alpha-Nb2C in Pnma / DFT (r2SCAN) / elastic constant C44: 81.7 GPa / elastic constant C55: 141 GPa / elastic constant C66: 123 GPa